DFT results

| Formula | Space group | Method | Result |
|---|---|---|---|
| Al2IrLa | Cmcm, no. 63 | DFT (r2SCAN) | elastic modulus c44 44.3 GPa; elastic modulus c55 77.6 GPa; elastic modulus c66 16.3 GPa |
| ordered Mg0.6Zn0.4 | Immm, no. 71 | DFT (r2SCAN) | elastic modulus c44 23.5 GPa; elastic modulus c55 31.2 GPa; elastic modulus c66 38.6 GPa |
| RbK2InBr4 | P2/m | r2SCAN+rVV10 | elastic modulus c44 14.1 GPa; elastic modulus c55 14.3 GPa; elastic modulus c66 8.8 GPa; elastic modulus c15 -7.7 GPa; elastic modulus c25 7.5 GPa; elastic modulus c35 0.0 GPa |
| C6H10N3O11P2Tb | C2/c, no. 15 | r2SCAN+rVV10 | elastic modulus c46 -0.8 GPa |
| AuPSn2 | R-3m, no. 166 | DFT (r2SCAN) | elastic modulus c11 116 GPa; elastic modulus c12 41.3 GPa; elastic modulus c13 65.9 GPa; elastic modulus c33 137 GPa; elastic modulus c44 51.8 GPa; elastic modulus c14 16.5 GPa |
| Au7Mn | Fm-3m, no. 225 | DFT (r2SCAN) | elastic modulus c11 158 GPa; elastic modulus c12 137 GPa; elastic modulus c44 25.3 GPa |
| Pt3Rh2Se10 | P-3m1, no. 164 | r2SCAN+rVV10 | elastic modulus c11 159 GPa; elastic modulus c12 69.4 GPa; elastic modulus c13 32.6 GPa; elastic modulus c33 40.6 GPa; elastic modulus c44 23.4 GPa; elastic modulus c14 -8.2 GPa |
| AuCoSc4 | C2/c, no. 15 | DFT (r2SCAN) | elastic modulus c44 26.8 GPa; elastic modulus c55 36.3 GPa; elastic modulus c66 8.1 GPa; elastic modulus c15 5.2 GPa; elastic modulus c25 -1.4 GPa; elastic modulus c35 -17.3 GPa |
| C12H8O2N4 | C2/m | r2SCAN+rVV10 | elastic modulus c11 68.9 GPa; elastic modulus c12 0.1 GPa; elastic modulus c13 13.5 GPa; elastic modulus c22 26.7 GPa; elastic modulus c23 0.3 GPa; elastic modulus c33 43.9 GPa |
| InSbSeS2 | P21/m | r2SCAN+rVV10 | elastic modulus c44 17.0 GPa; elastic modulus c55 14.3 GPa; elastic modulus c66 8.6 GPa; elastic modulus c15 -15.7 GPa; elastic modulus c25 -5.4 GPa; elastic modulus c35 -3.2 GPa |
| AlBa2BiS5 | Pnma, no. 62 | r2SCAN+rVV10 | elastic modulus c11 74.7 GPa; elastic modulus c12 20.4 GPa; elastic modulus c13 14.6 GPa; elastic modulus c22 76.4 GPa; elastic modulus c23 34.2 GPa; elastic modulus c33 45.0 GPa |
| AlC2Nb3 | P63/mmc, no. 194 | DFT (r2SCAN) | elastic modulus c11 416 GPa; elastic modulus c12 110 GPa; elastic modulus c13 129 GPa; elastic modulus c33 355 GPa; elastic modulus c44 161 GPa |
| BaHgSb2Sr | Cmc21, no. 36 | r2SCAN+rVV10 | elastic modulus c11 83.4 GPa; elastic modulus c12 32.7 GPa; elastic modulus c13 22.4 GPa; elastic modulus c22 60.8 GPa; elastic modulus c23 21.9 GPa; elastic modulus c33 39.2 GPa |
| Cu2GeTe4 | I-42m | r2SCAN+rVV10 | elastic modulus c11 45.1 GPa; elastic modulus c12 35.3 GPa; elastic modulus c13 34.8 GPa; elastic modulus c33 51.7 GPa; elastic modulus c44 12.9 GPa; elastic modulus c66 20.1 GPa |
| AgLaTe2 | P2/m, no. 10 | r2SCAN+rVV10 | elastic modulus c46 2.8 GPa |
| Zr3CoNiAuAl3 | P-6 | DFT (r2SCAN) | elastic modulus c11 237 GPa; elastic modulus c12 71.1 GPa; elastic modulus c13 115 GPa; elastic modulus c33 195 GPa; elastic modulus c44 101 GPa |